DFT results

formula	space group	theory	log moment slope with log volume	hydrostatic bulk modulus [GPa]
Mn2 Se6 Ti1	C2/m	r2SCAN+rVV10	0.34	28.5